DFT results

We ran DFT-r2SCAN on orthorhombic intermetallic HfMnIr$_{2}$ (Pmmm, orthorhombic) and found that its hafnium 5d density of states at the Fermi energy per eV per hafnium atom is 0.19, its manganese 3d density of states at the Fermi energy per eV per manganese atom is 0.16 and its iridium 5d density of states at the Fermi energy per eV per iridium atom is 0.19. We ran r2SCAN shifted to the HSE06 gap on Th3NpN6 (R-3) and found that its refractive index in the long-wavelength limit is 2.74, its optical permittivity ε$_{opt}$ is 7.50, its refractive index at a wavelength of 589 nm is 2.96, its birefringence in the long-wavelength limit is 0.079, its Δn at 589 nm is 0.113 and its threshold energy for direct absorption of 1 per micrometer is 2.83 eV. When tetragonal sodium gallium iodide (NaGaI$_{2}$) (P4/mmm, tetragonal) is calculated with r2SCAN+rVV10, the in-plane (ab) electron effective mass is 0.21 m_0 and the electron effective mass along the c axis is 0.85 m_0. When hexagonal intermetallic Zr$_{4}$In$_{3}$ (P6/mmm, hexagonal) is calculated with DFT-r2SCAN, the imaginary part of the interband dielectric function at 0.5 eV is 38, the imaginary part of the interband dielectric function at 0.75 eV is 58, the imaginary part of the interband dielectric function at 1 eV is 43, the imaginary part of the interband dielectric function at 1.25 eV is 28, the imaginary part of the interband dielectric function at 1.5 eV is 23 and the imaginary part of the interband dielectric function at 2 eV is 22. When Hf2Fe2Ir2ZnAl (P-4m2) is calculated with DFT-r2SCAN, the DOS at the Fermi level is 0.25 per eV per atom. When KCaNiCl6 (C2) is calculated with r2SCAN+U+rVV10, the zz component of the K electric-field-gradient tensor in its principal axis system is -1.03 ×10²¹ V/m², the electric field gradient asymmetry η at the potassium nucleus is 0.38, the size of the K NMR quadrupolar coupling C$_{Q}$ is 1.50 MHz, the highest K NQR frequency is 0.770 MHz, the zz component of the Ca electric-field-gradient tensor in its principal axis system is 1.96 ×10²¹ V/m² and the electric field gradient asymmetry η at the calcium nucleus is 0.82. When tetragonal intermetallic Sc$_{2}$TiGa$_{9}$ (P4/mmm, tetragonal) is calculated with DFT-r2SCAN, the 4p-projected electron count per Ga site in the occupied bands is 2.1 and the occupied Ga 4p band center relative to the Fermi level is -4.12 eV. When tetragonal intermetallic WRhPdPt (P4mm, tetragonal) is calculated with DFT-r2SCAN, the tungsten 5d density of states at the Fermi energy per eV per tungsten atom is 0.70, the rhodium 4d density of states at the Fermi energy per eV per rhodium atom is 0.72, the palladium 4d density of states at the Fermi energy per eV per palladium atom is 0.60 and the platinum 5d density of states at the Fermi energy per eV per platinum atom is 0.47.